Calculated properties

## corundum (alumina), complex of a Ca atom occupying an Al lattice site and a C atom occupying an O lattice site, charge -1, spin 1, about C1 symmetry, nucleus: Ca with 5 O at 2.07 to 2.34 Å and 1 C at 2.34 Å, part of the defect, 2.34 Å from the atom with the most spin
HSE06 results
remark: the isotropic part lacks core polarization
⁴³Ca Fermi contact coupling: -16.2 MHz
anisotropic ⁴³Ca hyperfine constant b (A∥ = a + 2b): -3.09 MHz

## wurtzite AlN (P63mc), Ca on Al's site next to Li on Al's site, charge 0, spin 1/2, about C1 symmetry, nucleus: Ca with 5 N at 2.21 to 2.89 Å, part of the defect, 2.48 Å from the atom with the most spin
HSE06 results
remark: the isotropic part lacks core polarization
⁴³Ca Fermi contact coupling: -5.11 MHz
anisotropic ⁴³Ca hyperfine constant b (A∥ = a + 2b): -1.50 MHz

## cubic yttrium oxide, complex of a N atom occupying an O lattice site and a Ca atom occupying an Y lattice site, charge +2, spin 1, on the Y site with 6 O at a mean 2.28 Å, about C1 symmetry, nucleus: Ca with 5 O at 2.22 to 2.39 Å and 1 N at 2.45 Å, part of the defect, 2.45 Å from the atom with the most spin
PBEsol on HSE06 geometries results
remark: the isotropic part lacks core polarization
⁴³Ca Fermi contact coupling: 1.28 MHz
anisotropic ⁴³Ca hyperfine constant b (A∥ = a + 2b): -0.82 MHz

## baddeleyite-type hafnium oxide, complex of a Ca atom occupying a Hf lattice site and a C atom occupying an O lattice site, charge 0, spin 1, on the O site with 3 Hf at a mean 2.08 Å, about C1 symmetry, nucleus: Ca with 6 O at 2.16 to 2.36 Å and 1 C at 2.42 Å, part of the defect, 2.42 Å from the atom with the most spin
HSE06 results
remark: the isotropic part lacks core polarization
⁴³Ca Fermi contact coupling: 0.20 MHz
anisotropic ⁴³Ca hyperfine constant b (A∥ = a + 2b): -1.17 MHz